Calculated properties

When a surface Zn atom (bonded to 2 F and O, and to Cl of the adsorbate; 1.2 Å below the adsorbate-free surface's top heavy atom) beside reacted SiMe3Cl (split into C3H9Si (on F) and Cl (on Zn)) on fluorinated wurtzite ZnO(10-10), with 11.9 F per nm² (coverage 0.75 per nm²) is calculated with HSE06 ΔSCF on r2SCAN+rVV10 geometries (remark: its lab check passed, but had no case like this; the surface is metastable, as it has a lower form; other products may be lower), the core-level Zn 2p3/2 binding-energy shift (relative to the substrate's own line) is 0.77 eV.